We ran HSE06 ΔSCF on r2SCAN geometries on a Ga atom (with a share of the trapped electrons; neighbours O at 1.86, 1.95 and 1.96 Å; nearest metal Zn at 2.80 Å; 3.11 Å from the defect) at an O vacancy holding one H (charge -1; as H on metal; the missing O was bonded to 2 Ga and 1 Zn; nearest metals Ga at 1.9 Å, Zn at 2.5 Å, Ga at 2.9 Å, Ga at 3.1 Å and In at 3.6 Å) in amorphous InGaZnO4 (remark: not checked against measurements; a learned potential made the glass; metals trap two of the electrons, and in HSE06 such forms are almost never as stable as charge +1; includes a lasting rearrangement of the glass; without the cell's charged background, about 0.2 eV higher per unit of positive charge) and found that its core-level Ga 2p binding-energy shift (relative to its element's mean in the defect-free film) is -0.48 eV.